| Compound | Space group | Case | Method | Remark | Result |
|---|---|---|---|---|---|
| ordered Ba₀.₇₅Sr₀.₂₅O(130) slab | Cmmm | half a plane of BaSr termination above O | r2SCAN | - | specific surface energy 0.7 J/m2 |
| CaFe2O4-type O₄Sc₂Sr(100) slab | - | Sr termination above O, from the bulk band edges | r2SCAN | - | valence band maximum below the vacuum level 4.3 eV |
| hexagonal CdTe | - | Li dopant on a Cd site (Li_Cd), in the growth that favours it most | r²SCAN+rVV10 with HSE06 band edges | - | E_form (E_F at midgap) 0.16 eV |
| Ag₂O₉Ti₄ | C2/m | Ag on the Ti site (Ag_Ti), site 4i at 0.3 0 0.61, in equilibrium with the phases into which the crystal would decompose | r²SCAN with HSE06 band edges | further charges may be stable | E_form at the VBM (q = -2) 2.62 eV; E_form at the VBM (q = -3) 3.74 eV |
| SrMg2Pd | Cmcm | (100) surface, ending in SrMg2Pd over SrMg2Pd | r2SCAN | - | workfunction 3.1 eV |
| monoclinic O₂Zr | - | Nb–vacancy defect pair (Nb_Zr–V_Zr) | HSE06 | v_Zr can rearrange into a lower defect | association energy for E_F at midgap (positive if bound) 1.19 eV; association energy for E_F at the CBM (positive if bound) -0.44 eV |
| Y₀.₇₅Ga₁.₂₅O₃ | C2/m | disordered solid solution | r2SCAN | The cell didn't keep the structure that is given, since its atoms moved up to 1.2 Å from their sites, so its values are those of a distorted form | mean Ga–O bond distance in the given structure 2.02 Å; mean Y–O bond distance in the given structure 2.27 Å |
| Cd₄OS₃ | Pmn2₁ | vacancy on the S sublattice (V_S), site 2a at 0 0.15 0.61 | DD-RSH-CAM | further charges may be stable | trap level E_t − E_v (0/+2) 2.03 eV; trap depth E_c − E_t (0/+2) 0.30 eV |